Computed values

isolated neutral Se–Pb atom pair, lowest state found, referenced to the free atoms by scalar-relativistic MP2 (remark: not checked against measurements; lacks spin-orbit coupling, which matters here) → energy relative to the separated atoms at R = 1.1 Å 150.9 eV, energy relative to the separated atoms at R = 1.2 Å 96.45 eV, energy relative to the separated atoms at R = 1.3 Å 61.99 eV, energy relative to the separated atoms at R = 1.4 Å 39.55 eV, energy relative to the separated atoms at R = 1.5 Å 24.60 eV, energy relative to the separated atoms at R = 1.6 Å 14.49 eV
an isolated pair of neutral Zn and Lu atoms, lowest electronic state found, relative to the separate atoms by scalar-relativistic ωB97M-V (remark: not checked against measurements) → energy relative to the separated atoms at R = 2.4 Å 0.449 eV, energy relative to the separated atoms at R = 2.6 Å -0.023 eV, energy relative to the separated atoms at R = 2.8 Å -0.210 eV
isolated neutral Mo–Tl atom pair, lowest state found, referenced to the free atoms by scalar-relativistic PBE0 (remark: not checked against measurements; lacks spin-orbit coupling, which matters here) → energy relative to the separated atoms at R = 1.8 Å 11.15 eV, energy relative to the separated atoms at R = 2 Å 4.606 eV, energy relative to the separated atoms at R = 2.2 Å 1.432 eV, energy relative to the separated atoms at R = 2.4 Å 0.081 eV, energy relative to the separated atoms at R = 2.6 Å -0.628 eV
isolated neutral Ar–Br atom pair, lowest state found, referenced to the free atoms by scalar-relativistic LDA (remark: not checked against measurements) → energy relative to the separated atoms at R = 1.1 Å 80.23 eV, energy relative to the separated atoms at R = 1.2 Å 53.05 eV, energy relative to the separated atoms at R = 1.3 Å 35.54 eV, energy relative to the separated atoms at R = 1.4 Å 24.38 eV, energy relative to the separated atoms at R = 1.5 Å 17.19 eV, energy relative to the separated atoms at R = 1.6 Å 12.04 eV
isolated neutral K–Pb atom pair, lowest state found, referenced to the free atoms by scalar-relativistic Hartree-Fock (remark: not checked against measurements) → energy relative to the separated atoms at R = 0.3 Å 8969.7 eV, energy relative to the separated atoms at R = 0.35 Å 6054.5 eV, energy relative to the separated atoms at R = 0.4 Å 4197.0 eV, energy relative to the separated atoms at R = 0.45 Å 2985.3 eV, energy relative to the separated atoms at R = 0.5 Å 2184.4 eV, energy relative to the separated atoms at R = 0.6 Å 1251.9 eV
isolated neutral N–Tc atom pair, lowest state found, referenced to the free atoms by scalar-relativistic MP2 (remark: not checked against measurements) → energy relative to the separated atoms at R = 1.3 Å -1.239 eV, energy relative to the separated atoms at R = 1.4 Å -4.231 eV
an isolated pair of neutral Ge and Pb atoms, lowest electronic state found, relative to the separate atoms by scalar-relativistic CCSD(T) (remark: not checked against measurements; lacks spin-orbit coupling, which matters here) → energy relative to the separated atoms at R = 1.1 Å 136.4 eV, energy relative to the separated atoms at R = 1.2 Å 85.76 eV, energy relative to the separated atoms at R = 1.3 Å 54.38 eV, energy relative to the separated atoms at R = 1.4 Å 34.52 eV, energy relative to the separated atoms at R = 1.5 Å 21.72 eV, energy relative to the separated atoms at R = 1.6 Å 13.37 eV
isolated neutral Si–Cd atom pair, lowest state found, referenced to the free atoms by scalar-relativistic LDA (remark: not checked against measurements) → energy relative to the separated atoms at R = 0.5 Å 1245.9 eV, energy relative to the separated atoms at R = 0.6 Å 717.0 eV, energy relative to the separated atoms at R = 0.7 Å 441.2 eV, energy relative to the separated atoms at R = 0.8 Å 277.1 eV, energy relative to the separated atoms at R = 0.9 Å 169.7 eV, energy relative to the separated atoms at R = 1 Å 104.9 eV
isolated neutral Ba–Ir atom pair, lowest state found, referenced to the free atoms by scalar-relativistic CCSD(T) (remark: not checked against measurements) → energy relative to the separated atoms at R = 0.45 Å 6267.3 eV, energy relative to the separated atoms at R = 0.5 Å 4527.2 eV, energy relative to the separated atoms at R = 0.7 Å 1449.3 eV, energy relative to the separated atoms at R = 1 Å 336.0 eV, energy relative to the separated atoms at R = 1.1 Å 209.6 eV
an isolated pair of neutral Cu and In atoms, lowest electronic state found, relative to the separate atoms by scalar-relativistic Hartree-Fock (remark: not checked against measurements) → energy relative to the separated atoms at R = 0.7 Å 651.9 eV, energy relative to the separated atoms at R = 0.8 Å 400.1 eV, energy relative to the separated atoms at R = 0.9 Å 253.5 eV, energy relative to the separated atoms at R = 1 Å 162.9 eV, energy relative to the separated atoms at R = 1.1 Å 103.7 eV, energy relative to the separated atoms at R = 1.2 Å 65.63 eV
an isolated pair of neutral Ar and Cr atoms, lowest electronic state found, relative to the separate atoms by scalar-relativistic CCSD(T) (remark: not checked against measurements) → energy relative to the separated atoms at R = 2 Å 1.798 eV, energy relative to the separated atoms at R = 2.2 Å 0.882 eV, energy relative to the separated atoms at R = 2.4 Å 0.465 eV, energy relative to the separated atoms at R = 2.6 Å 0.264 eV, energy relative to the separated atoms at R = 2.8 Å 0.157 eV, energy relative to the separated atoms at R = 3 Å 0.095 eV
isolated neutral Ca–Au atom pair, lowest state found, referenced to the free atoms by scalar-relativistic LDA (remark: not checked against measurements) → energy relative to the separated atoms at R = 1.3 Å 39.24 eV, energy relative to the separated atoms at R = 1.4 Å 24.68 eV, energy relative to the separated atoms at R = 1.5 Å 15.28 eV, energy relative to the separated atoms at R = 1.6 Å 8.933 eV, energy relative to the separated atoms at R = 1.8 Å 1.924 eV, energy relative to the separated atoms at R = 2 Å -1.244 eV
an isolated pair of neutral He and Be atoms, lowest electronic state found, relative to the separate atoms by scalar-relativistic r2SCAN (remark: not checked against measurements) → energy relative to the separated atoms at R = 2 Å 0.560 eV, energy relative to the separated atoms at R = 2.2 Å 0.363 eV, energy relative to the separated atoms at R = 2.4 Å 0.230 eV, energy relative to the separated atoms at R = 2.6 Å 0.143 eV, energy relative to the separated atoms at R = 2.8 Å 0.089 eV, energy relative to the separated atoms at R = 3 Å 0.056 eV
an isolated pair of neutral Ge and Sb atoms, lowest electronic state found, relative to the separate atoms by scalar-relativistic r2SCAN (remark: not checked against measurements) → energy relative to the separated atoms at R = 0.3 Å 9839.6 eV, energy relative to the separated atoms at R = 0.35 Å 6634.8 eV, energy relative to the separated atoms at R = 0.4 Å 4688.2 eV, energy relative to the separated atoms at R = 0.45 Å 3310.5 eV, energy relative to the separated atoms at R = 0.5 Å 2368.1 eV, energy relative to the separated atoms at R = 0.6 Å 1314.4 eV
isolated neutral Na–Rb atom pair, lowest state found, referenced to the free atoms by scalar-relativistic PBE0 (remark: not checked against measurements) → energy relative to the separated atoms at R = 0.5 Å 858.0 eV, energy relative to the separated atoms at R = 0.6 Å 502.0 eV, energy relative to the separated atoms at R = 0.7 Å 296.1 eV, energy relative to the separated atoms at R = 0.8 Å 182.0 eV, energy relative to the separated atoms at R = 0.9 Å 118.0 eV, energy relative to the separated atoms at R = 1 Å 80.33 eV
isolated neutral Ar–Re atom pair, lowest state found, referenced to the free atoms by scalar-relativistic LDA (remark: not checked against measurements; lacks spin-orbit coupling, which matters here) → energy relative to the separated atoms at R = 1 Å 138.1 eV, energy relative to the separated atoms at R = 1.1 Å 88.40 eV, energy relative to the separated atoms at R = 1.2 Å 57.54 eV, energy relative to the separated atoms at R = 1.3 Å 37.96 eV, energy relative to the separated atoms at R = 1.4 Å 24.92 eV, energy relative to the separated atoms at R = 1.5 Å 16.40 eV